First-principles data

Calculations on Li2AtBr [No. 156] with r²SCAN+rVV10 yield an electron effective mass of 0.34 mₑ.
With r2SCAN, we obtain for RhBa2O5 [No. 62] an electron effective mass of 12.00 mₑ.
With r2SCAN, we obtain for AlZnLa3S7 [No. 173] an electron effective mass of 1.20 mₑ.
Calculations on NiLiK3O4 [No. 15] with r²SCAN+U yield an electron effective mass of 4.00 mₑ.
Calculations on C12H12Cl2N2O3 [No. 2] with r²SCAN+rVV10 yield an electron effective mass of 36.00 mₑ.
Calculations on IrRb4O5 [No. 79] with r2SCAN yield an electron effective mass of 2.90 mₑ.
With r²SCAN+rVV10, we obtain for InSb2S4I [C2/m] an electron effective mass of 0.35 mₑ.
With r2SCAN, we obtain for Al2Cs3H9 [No. 194] an electron effective mass of 0.52 mₑ.
Calculations on MoBi6O12 [No. 148] with r2SCAN yield an electron effective mass of 1.30 mₑ.
With r2SCAN, we obtain for Pb(SeO3)2 [P21/c] an electron effective mass of 0.74 mₑ.
Calculations on Pt3Zr3As4 [No. 220] with r2SCAN yield an electron effective mass of 1.10 mₑ.
Calculations on V2Ti2O7 [No. 1] with r²SCAN+U yield an electron effective mass of 4.40 mₑ.